Formula; Space group; Theory; Remark; Result
Sc2TlC; P63/mmc; r²SCAN; -; total magnetic moment per atom 0.00 μB per atom
Ni3Cu; Pm-3m; r²SCAN; -; "transport spin polarization 32 %; smallest principal plasma frequency 6.58 eV; ħω_p (largest principal component) 6.58 eV; resistivity scaling figure of merit ρ_0 × λ 6.2 10⁻¹⁶ Ω m²; product of bulk resistivity and mean free path along the most favourable axis 6.2 10⁻¹⁶ Ω m²; resistivity scaling figure of merit ρ_0 × λ (worst axis) 6.2 10⁻¹⁶ Ω m²"
Hf3Zr3RhIn2; P-62m; linear response in r2SCAN; -; electron-phonon coupling constant λ 0.92
TmHg; Pm-3m; PBEsol; -; "αK_T (PBEsol, 300 K) 3.03 MPa/K; adiabatic temperature rise per unit pressure at 300 K (PBEsol) 6.4 K/GPa"
LiGaO2; I-42d; a calculation of effective masses (r2SCAN on HSE06's structure, without spin-orbit coupling); -; "average hole effective mass (r2SCAN) 2.32 m₀; m*_DOS,e 0.41 m₀; m*_e along the lightest axis 0.39 m₀; electron effective mass in the heaviest direction 0.44 m₀; energy separation to the next conduction band at the CBM 3.10 eV; m*_DOS,h 6.63 m₀"
ThTiBr8; I-4; r2SCAN+rVV10; -; "mass density 4.51 g/cm³; E_hull (compound itself excluded from the hull) 143 meV atom⁻¹; atomisation energy per atom 3.83 eV atom⁻¹"
SbSeI; C2/m; HSE06; -; computed direct band gap 1.71 eV
TaI2BrF6; P1; HSE06; -; computed direct band gap 2.70 eV
Pb3GeBr8; R-3m; HSE06; -; computed direct band gap 2.84 eV
NaRaP; P63/mmc; r2SCAN+rVV10; without LO-TO splitting; top zone-centre optical mode 247 cm-1
Cs2NaGaI6; Fm-3m; r²SCAN; -; ε_∞ (r2SCAN) 4.15
Ti3MoC4; R-3m; anisotropic Eliashberg theory in PBEsol; -; anisotropic Eliashberg T_c 8.1 K